Formula  Symmetry  System  Theory  Remark  n_H(295 K) from the magnitude of the mean Hall coefficient [×10²² cm⁻³]  μ_H(295 K) per nm of mean free path [cm2/V·s]
Zr2Ag  I4/mmm, #139  r2SCAN structure  LAK + Boltzmann transport with a constant mean free path  the same calculation in r2SCAN missed its lab check; the mean Hall coefficient's sign depends on the scattering that is assumed  8.02  0.429